[r²SCAN] β-lutetium disilicate, point defect v_O (q = 0), O-rich chemical potential, lattice site 2c, frac. coords. [0, 0, 0.5]: defect formation energy = 5.95 eV
[r²SCAN] La5Al3 (I4/mcm), neutral Al vacancy, site 8h at 0.16 0.66 0, Al-rich: defect formation energy = 1.59 eV
[r²SCAN] F3SeSr3 (R-3, #148), point defect v_Sr (q = 0), at the Sr-rich extreme: defect formation energy = 1.76 eV
[r²SCAN] GeO6Te2 (P2_1/c, #14), point defect v_O (q = 0), Wyckoff position 4e at (0.27, 0.71, 0.59), O-rich limit: defect formation energy = 3.25 eV
[r²SCAN+U] Mo2O12Y5 (C2, #5), point defect v_Y (q = 0), Y-rich chemical potential, lattice site 4c, frac. coords. [0.19, 0.5, 0.32]: defect formation energy = 8.65 eV
[r²SCAN] LaPt5 (P6/mmm), neutral La vacancy, La-rich: defect formation energy = 6.33 eV
[r²SCAN+rVV10] Bi8Se3 (R-3m), neutral Se vacancy, site 6c at 0 0 0.28, Se-rich (remark: ends as Bi on Se's site beside a vacancy of Bi): defect formation energy = 1.52 eV
[r²SCAN] alpha-diboron trioxide, point defect v_B (q = 0), at the B-rich extreme: defect formation energy = 10.06 eV
[r²SCAN] aluminium diboride (P6/mmm, #191), point defect v_Al (q = 0), at the Al-rich extreme: defect formation energy = -0.74 eV
[r²SCAN] Al3InN4 (Cm, #8), point defect v_Al (q = 0), Wyckoff position 2a at (0.75, 0, 0.09), Al-rich limit: defect formation energy = 9.00 eV
[r²SCAN] Ca2CrN3 (P-1, #2), point defect v_N (q = 0), under N-rich conditions, 2i site with fractional coordinates 0.31, 0.9, 0.49: defect formation energy = 2.74 eV
[r²SCAN] silver indium tungsten oxide (P2/c, #13), point defect v_W (q = 0), at the W-rich extreme: defect formation energy = 13.08 eV
[r²SCAN] strontium yttrium niobate (P2_1/c, #14), point defect v_O (q = 0), Wyckoff position 4e at (0.18, 0.02, 0.27), O-rich limit: defect formation energy = 6.85 eV
[r²SCAN] distrontium rhodate (I4_1/acd, #142), point defect v_O (q = 0), at (0.2, 0.45, 0.12), Wyckoff 16f, μ_O at the O-rich limit: defect formation energy = 2.77 eV
[r²SCAN+rVV10] BaPdS2 (Cmcm), neutral Ba vacancy, Ba-rich: defect formation energy = 6.59 eV
[r²SCAN] B20 cobalt monosilicide (P2_13, #198), point defect v_Co (q = 0), at the Co-rich extreme: defect formation energy = 1.21 eV